m-hafnium oxide, tungsten in an interstitial position, charge +1, spin 1/2, about C1 symmetry, nucleus: Hf with 7 O at 2.10 to 2.26 Å and 1 W at 2.84 Å, 2.84 Å from the atom with the most spin
functional: r2SCAN on HSE06 geometries
remark: hardly checked against measurements for such a metal; the isotropic part lacks core polarization
isotropic component of the ¹⁷⁷Hf hyperfine tensor: -6.23 MHz
¹⁷⁷Hf anisotropic hyperfine parameter b (A∥ = a + 2b): -0.37 MHz

HfZrO4 (space group Pc), vacancy of Zr, polar orthorhombic phase, Hf and Zr in alternate (001) planes, charge -1, spin 1/2, about C1 symmetry, nucleus: Hf with 7 O at 2.02 to 2.39 Å, 2.39 Å from the atom with the most spin
functional: DD-PBE0 on HSE06 geometries
remark: the state is in doubt; the isotropic part lacks core polarization
isotropic component of the ¹⁷⁷Hf hyperfine tensor: -3.02 MHz
¹⁷⁷Hf anisotropic hyperfine parameter b (A∥ = a + 2b): 1.19 MHz